Computed values

Fr₂AsOF₅ (I4mm), P = 6 GPa
functional: DFT-r2SCAN
volume: 18.0 Å³ per atom

FeCuAs₂O₆ (R3)
functional: DFT-PBEsol
volume: 11.6 Å³ per atom